Simulation summary

At the MACE-MPA-0 (machine-learned potential) level, Y3CuS6 [P-1] shows a lowest zone-center optical phonon frequency (negative if imaginary) of 51.71 cm-1.

At the PET-OMat-S (machine-learned potential) level, La4Au3Zn [P4/mmm] (8 GPa) shows a volume per atom of 24.2 A^3/atom.

At the PET-MAD-S 1.6 (machine-learned potential) level, MgInGaTe2S2 [P1] shows a volume per atom of 28.7 A^3/atom.

According to HSE06, BeCd2ZnTe4 [R3m] has a calculated minimum direct band gap of 1.917 eV.

At the MACE-MPA-0 (machine-learned potential) level, Hf2PtNiGe2 [R3m] shows a formation energy per atom of -0.83 eV per atom.

According to WC, BaCuTe2 [I-4m2] has a lowest zone-center optical phonon frequency (negative if imaginary) of 33.77 cm-1.

At the PBEsol level, TiRuAl2 [F-43m] shows a calculated band gap of 0.49 eV.

According to MACE-MPA-0 (machine-learned potential), Eu2PdCuP2 [P-6m2] has a lowest zone-center optical phonon frequency (negative if imaginary) of 70.31 cm-1.

According to optB86b-vdW, TaW2Ti [Pm] has a volume per atom of 16.3 A^3/atom.

At the HSE06+D3(BJ) level, InSeH [P1] shows a calculated band gap of 2.40 eV.

At the LDA level, Y2CN2O2 [P-3m1] shows a volume per atom of 13.2 A^3/atom.

At the r2SCAN level, V3Ir5 [Amm2] shows a volume per atom of 13.7 A^3/atom.